DFT (r2SCAN) gives V2C (P-31m) an E_form of -0.56 eV per atom. As measured, V2C (phase not stated) has a formation enthalpy of -146 kJ/mol (298 K).
DFT (r2SCAN) predicts that Bi2Ge2O7(211) surface (Fd-3m, no. 227) has a surface energy per unit area of 0.77 J/m2.